{"formula": "B-Ta2O5", "xc": "GGA-PBEsol", "electron effective mass [m_e]": 1.80}
{"formula": "Ge2ZrSnO6", "sg": "P4/mmm", "xc": "GGA-PBEsol", "electron effective mass [m_e]": 0.29}